gamma-TeO2 (P212121) by PBEsol => calculated band gap 2.80 eV; vs lab value: TeO2 (P41212): optical gap 3.5 eV
HfGeO4 (I-4m2), (100) surface, 5.8 Å film by HSE06@PBE => calculated band gap 4.04 eV
In2Ga3P2As3 (Imm2) by LAK => calculated band gap 1.24 eV
hexagonal close-packed Al, (10-10)-oriented surface, 4.9 Å film by revPBE => calculated band gap 0.00 eV; vs lab value: bulk Al (phase not stated): band gap 0 eV (a metal, no gap)